Simulation summary

WSe2, recoiling Se atom, 2H polytype, bonded to 3 W, 150-atom cell at 0 K, at r2SCAN+rVV10's lattice, kicked along [0.7 0.3 -1 0.48], 31° from pointing at a bonded neighbour, on a line that passes 0.9 Å from the Se atom 4.6 Å ahead
functional: r²SCAN molecular dynamics
remark: not checked against measurements
energy stored in the relaxed damage (after a recoil of 67.5 eV): 6.84 eV
energy stored in the relaxed damage (after a recoil of 74 eV): 6.88 eV

GaSb in #216, struck Ga lattice atom, struck atom coordinated to 4 Sb, 144 atoms per cell, 0 K, momentum transfer along [-1 1 0.2], 43° off the direction to a bonded atom, Ga lying 4.3 Å downrange at a lateral offset of 0.6 Å
functional: r²SCAN molecular dynamics
remark: not checked against measurements
energy stored in the relaxed damage (after a recoil of 7.57 eV): 4.07 eV
energy stored in the relaxed damage (after a recoil of 8.29 eV): 4.07 eV

GaN in #186, struck Ga lattice atom, one trajectory in a 192-atom wurtzite supercell at 0 K, primary knock-on atom bound to 4 N and given 51.4 eV of kinetic energy, impulse approx. 3° from [000-1] and 69° from aiming at a bonded neighbour, launch line offset 0.2 Å from the N atom 3.2 Å ahead
functional: PBEsol on r²SCAN geometries
remark: not checked against measurements
energy stored in the relaxed damage: 5.84 eV

BN in #216, struck N lattice atom, PKA coordinated by 4 B, 184-atom supercell, 0 K, recoil about 3° off [110] and 33° from the direction to a bonded neighbor, impact parameter 0.1 Å with the N atom 2.5 Å ahead, single trajectory, PKA energy 29.7 eV
functional: PBEsol on r²SCAN geometries
remark: not checked against measurements
energy stored in the relaxed damage: 13.91 eV

AlF3, recoiling Al atom, α-AlF3 structure, bonded to 6 F, 176-atom cell at 0 K, kicked along [1 -0.81 -0.19 0.09], 38° from pointing at a bonded neighbour, on a line that passes 1.0 Å from the F atom 3.4 Å ahead, one trajectory after a recoil of 42.8 eV
functional: PBEsol on r²SCAN geometries
remark: not checked against measurements
energy stored in the relaxed damage: 5.22 eV

SiC in #186, struck Si lattice atom, 4H, [1 -0.61 -0.39 0.7] PKA from one of the symmetry-inequivalent sites, CN = 4 (C), 192-atom box, 0 K, E_PKA = 81 eV, 33° off a NN direction, impact parameter b = 0.7 Å for Si at 3.0 Å downrange, single run
functional: PBEsol on r²SCAN geometries
remark: not checked against measurements
energy stored in the relaxed damage: 5.82 eV

MoS2, recoiling S atom, 2H polytype, bonded to 3 Mo, 150-atom cell at 0 K, at r2SCAN+rVV10's lattice, kicked about 3° off the line of one of its bonds, away from that neighbour, 98° from pointing at a bonded neighbour, 133° from the c axis, on a line that passes 0.2 Å from the S atom 4.8 Å ahead, one trajectory after a recoil of 9.09 eV
functional: PBEsol on r²SCAN geometries
remark: not checked against measurements
energy stored in the relaxed damage: 5.54 eV

AlSb in #216, struck Al lattice atom, E_recoil = 7.57 eV, single run, T = 0 K, N = 144 atoms, CN = 4 (Sb), PKA direction [0.34 0.92 -1], 49° off the PKA→Sb bond vector, impact parameter b = 1.1 Å to Al 4.2 Å ahead
functional: DFT (r2SCAN)
remark: not checked against measurements
energy stored in the relaxed damage: 4.64 eV

InGaZnO4, recoiling O atom, layered, Ga/Zn-ordered structure, axes b < a < c, bonded to 2 Ga and 2 Zn, 182-atom cell at 0 K, kicked along [1 -0.3 -0.75], 42° from pointing at a bonded neighbour, on a line that passes 0.3 Å from the O atom 2.6 Å ahead, one trajectory after a recoil of 24.8 eV
functional: DFT (r2SCAN)
remark: not checked against measurements
energy stored in the relaxed damage: 5.97 eV

InGaAs₂, struck Ga lattice atom, CuAu-ordered ZB, knock-on atom with 4 As neighbours, 144-atom box at 0 K, recoil direction [0.33 -1 -0.5], 25° off the nearest bond, undeflected path passing 1.0 Å from the As atom 2.3 Å ahead, single 11.9 eV recoil run
functional: HSE06 on r²SCAN geometries
remark: not checked against measurements
energy stored in the relaxed damage: 3.60 eV